r2SCAN+rVV10 gives K2CeHo2S6 (C2/m) an average volume of potassium atoms by Bader partitioning of 21.8 Å3, an average volume of cerium atoms by Bader partitioning of 18.3 Å3, an average volume of holmium atoms by Bader partitioning of 15.3 Å3 and an average volume of sulfur atoms by Bader partitioning of 34.0 Å3.